We ran r2SCAN + Boltzmann transport on WC-type tantalum(III) nitride (remark: this method missed its lab check) and found that its phonon-limited resistivity at 373 K (along a) is 37.8 μΩ cm, its phonon-limited resistivity at 373 K (along c) is 64.4 μΩ cm and its phonon-limited resistivity at 373 K (averaged over directions) is 43.8 μΩ cm.